Compound; Space group; System; Method; Remark; Result
the gas-phase dissociation HfCl3(OMe) → HfCl2(OMe) + Cl; -; -; CCSD(T)//ωB97X-D3(BJ); not checked against measurements; bond dissociation energy at 0 K 5.27 eV
antipolar o-Hf0.5Zr0.5O2 (Pbca) with 3.12% Ca cation substitution compensated by 1.56% vacancies on the O sublattice; -; lattice-matched to the polar phase's (111) plane under -1% biaxial strain, own minimum-energy orientation, cation disorder from a single Zr16Hf15CaO63 SQS; DFT-r2SCAN; not checked against measurements; "shortest edge of the pseudocubic cell 5.022 Å; middle edge of the pseudocubic cell 5.085 Å; longest edge of the pseudocubic cell 5.243 Å"
P substitution for Co at the Σ11 (113)[1-10] symmetric tilt GB in fluorite CoSi2; -; Γ = 1/0.94 atoms/nm²; RPBE; "not checked against measurements; the fracture surfaces are metastable"; Rice-Wang change in the work of separation per solute atom (negative if embrittling) (solute at its most stable site on either fracture surface) -1.46 eV
α-cristobalite SiO2(101) at a single-silanol coverage of 4.9 groups/nm²; -; "etch step (*O)2GeF2 + HCl(g) → (*O)GeClF2 + *OH (HCl breaking the Ge-O back bond; once the site has reacted with 1 HF; Ge in place of the reacting Si atom), simulation box with 1.63 nm² in-plane area"; HSE06-D3(BJ)//r2SCAN+rVV10 with a CCSD(T) cluster correction; r2SCAN+rVV10 missed its lab check on barriers; "activation barrier (from the adsorbed state) 1.28 eV; transition-state energy (relative to the separated reactants) 0.92 eV; reverse barrier 1.26 eV"
polar orthorhombic (Pca21) ZrO2 with Mg on 3.12% of the cation sites and Ta on 6.25% of the cation sites; -; stress-free, one quasi-random Zr29Ta2MgO64 cell, single domain, axis 1 the long one and 3 along the polarization as counted from fluorite; r2SCAN+rVV10; -; "clamped-ion piezoelectric constant e33 0.65 C/m²; internal-strain part of the piezoelectric constant e33 -2.33 C/m²; clamped-ion elastic constant C33 427 GPa"
gaseous WOCl4(SMe2)⁻; -; doublet, anion of: tetrachloro(dimethyl sulfide)oxotungsten; ωB97X-D3(BJ); -; "Hirshfeld spin population on the O atom -0.04; lowest Hirshfeld spin population on one Cl atom 0.05; highest Hirshfeld spin population on one Cl atom 0.06; Hirshfeld spin population on the dimethyl sulfide ligand 0.01"
gaseous AlHMe2; -; name: hydridodimethylaluminium (DMAH); ωB97M-V without VV10//ωB97X-D3(BJ); not checked against measurements; mean static electronic polarizability 8.17 Å³
hydroxylated monoclinic ZrO2 (-111) surface with a bridging OH density of 4.5 nm⁻²; -; "reaction AcOH → OAc* + H* (by O-H scission; AcOH = acetic acid), 1.33 nm² surface unit cell, gas-phase pressure of 10 Pa"; transition-state theory on HSE06-D3(BJ)//r2SCAN+rVV10; "r2SCAN+rVV10 missed its lab check on sticking probabilities; includes a rearrangement of the surface; no saddle was found; the product can fall back, so it assumes a further step that takes 1 s; with estimated vibrations"; "log10 of the net rate per site in s⁻¹, ignoring competing reactions (150 °C) 4.3; log10 of the net rate per site in s⁻¹, ignoring competing reactions (250 °C) 1.4; log10 of the net rate per site in s⁻¹, ignoring competing reactions (350 °C) -0.8; log10 of the net rate per site in s⁻¹, ignoring competing reactions (450 °C) -2.4"
non-polar orthorhombic (Pbcn) HfO2 with Zr on 25% of the cation sites, with the dopants filling adjacent cation planes in turn, normal to the polar phase's b axis; -; stress-free, Hf24Zr8O64 cell; HSE06 on r2SCAN+rVV10 geometries; -; calculated band gap (counting any defect levels) 6.4 eV
ruthenium; No. 225; Be_Ru at the ISF on the (111) plane, vs. its position in the bulk host; r2SCAN (VASP); not checked against measurements; "site energy (1.1 Å from the fault's middle, in hexagonal stacking) 0.114 eV; site energy (3.2 Å from the fault's middle, in cubic stacking) 0.027 eV; site energy (5.4 Å from the fault's middle, in cubic stacking) -0.065 eV; site energy (9.8 Å from the fault's middle, in cubic stacking) -0.020 eV"
hexagonal gallium nitride; -; Pd substituting for Ga, atoms exchanged with reservoirs of the pure elements; DFT-HSE06; "a hybrid suits this metal reservoir poorly; not checked against measurements"; "formation energy with Fermi level in mid gap 5.21 eV; most stable charge with Fermi level in mid gap 0.00 e; formation energy with Fermi level at valence band top (charge +2) 4.65 eV; formation energy with Fermi level at valence band top (charge +1) 4.69 eV; formation energy with Fermi level at valence band top (charge 0) 5.21 eV; formation energy with Fermi level at valence band top (charge -1) 7.28 eV"
cyclo[CH(CH2CH3)CH2CH2CH2CH2CH2]_ads → cyclo[C(CH2CH3)CH2CH2CH2CH2CH2]_ads + H_ads at the molybdenum (321) surface; -; -; r2SCAN+rVV10//rev-vdW-DF2; the same calculation in rev-vdW-DF2 missed its lab check; "activation barrier from the adsorbed reactant 0.79 eV; energy of the transition state relative to the gas-phase reactant -0.40 eV"
t-phase ZrO2 (P42/nmc) with 12.5% Dy (cation-site basis) and 3.12% compensating O vacancies (O-site basis); -; unstressed, disorder represented by a single Zr28Dy4O62 quasirandom cell; DFT-r2SCAN; not checked against measurements; mean optical permittivity 4.94
Hf0.5Zr0.5O2 + 3.12 at.% Ti (cation basis), orthorhombic Pbca, antipolar; -; unstressed, disorder represented by a single Zr16Hf15TiO64 quasirandom cell; DFT-PBEsol; not checked against measurements; energy relative to the polar Pca21 phase -13.0 meV per formula unit
α-aluminum oxide; -; Si substituting for Al, net charge +1 e; DFT-r2SCAN; -; displacement of Si from the lattice site 0.05 Å
elementary step Ta(CH3C(CH2)(CH3)N)_ad → Ta_ad + CH3C(CH2)(CH3)N_ad on silicon-terminated TaSi2(10-12); -; -; harmonic transition-state theory on r2SCAN+rVV10//rev-vdW-DF2; "the same calculation in rev-vdW-DF2 missed its lab check on barriers; the saddle has no imaginary mode on a rigid slab; the surface itself rearranges"; "log10 of the forward rate constant in s⁻¹ (200 °C) -6.4; log10 of the forward rate constant in s⁻¹ (300 °C) -3.2; log10 of the forward rate constant in s⁻¹ (400 °C) -0.9; log10 of the backward rate constant in s⁻¹ (300 °C, per site at unit coverages) 2.0"
bare Ru(0001) vs. methylated a-SiO2 as a SiOCH model (2.8 nm⁻² Si-CH3, 1.4 nm⁻² OH); -; "initial uptake of RuO4 after the inhibitor 1,3-dimethylimidazol-2-ylidene (100 Pa; a full layer wherever it stays), p_precursor = 10 Pa"; transition-state theory on rev-vdW-DF2//r2SCAN+rVV10 (no better than guessing on published processes); "this method missed its lab check on sticking probabilities; first steps on ideal surfaces, not a film's selectivity; one patch of a glass that a learned potential made; the slab may have a lower form; this approach missed its lab check on selectivity; uptake on Ru(0001) may be too high; uptake on SiOCH may be too low"; "log10 of the uptake rate on Ru(0001) over that on SiOCH (150 °C) 13.8; log10 of the uptake rate on Ru(0001) over that on SiOCH (250 °C) 11.9; log10 of the uptake rate on Ru(0001) over that on SiOCH (350 °C) 10.6"
gas-phase reaction HfCp2Cl2 → HfCpCl2 + Cp; -; -; PBE0-D3(BJ); not checked against measurements; "bond dissociation enthalpy at 298 K 374.1 kJ/mol; reaction entropy at 298 K and 1 bar 222 J/(mol K)"
monoclinic (P21/c) ZrO2 with Ga on 12.5% of cation sites and F on 6.25% of anion sites; -; unstressed, disorder represented by a single Zr28Ga4O60F4 quasirandom cell; DFT-PBEsol; not checked against measurements; "shortest edge of the pseudocubic cell 5.115 Å; middle edge of the pseudocubic cell 5.147 Å; longest edge of the pseudocubic cell 5.335 Å"
CsCl-type HgLu; -; r²SCAN geometry; DFT-r2SCAN; -; mean Fermi velocity 7.48 ×10⁵ m/s
fluorinated β-Ga2O3(010), with 11.6 F per nm²; -; reaction Ga* + F* + SiCl4(g) → GaCl* + SiFCl3(g) at a top Ga atom (originally bonded to 3 F and 2 O), 1.37 nm² cell; rev-vdW-DF2//r2SCAN+rVV10; "not checked against measurements; the surface is metastable, as it has a lower form"; reaction energy of the ligand's uptake -0.86 eV
the first transition state in the aqueous cleavage of the Si-N bond of Si(NH2)2F-NHSiH3 (a cluster model of silicon nitride) by water; -; "1 further explicit water, in pure water, associative path; at this point: Si-O forms and 2 H transfers"; ωB97M-V/SMD//B3LYP-D4; -; "Si-N Wiberg bond order (bond to the leaving group) 0.78; intrinsic atomic orbital charge on the central Si 1.82 e; intrinsic atomic orbital charge on the leaving N -1.19 e; Si-O Wiberg bond order (forming bond) 0.33"
tantalum arsenide; No. 109; freestanding NW (wire axis ∥ [110], D = 0.8 nm), 14-atom Ta7As7 repeat unit, axial transport at 300 K, atomic-sphere projection; DFT-r2SCAN; "partly reconstructed from the ideal cut; gapped, so only thermal carriers conduct and the value is very unsure"; share of the ballistic conductance (on the undercoordinated atoms) 89.0 %
amorphous In-Ga mixed oxide with a molar In-to-Ga ratio of 1:5; -; O atom (bonded to 3 Ga at 1.87 to 1.98 Å) (the higher in coupling of 2 such), non-defective cell, melt-quench realization 1; DFT-r2SCAN; "such values missed their lab check; a learned potential made the glass"; "quadrupole coupling C_Q of ¹⁷O 7.10 MHz; field-gradient asymmetry η 0.17"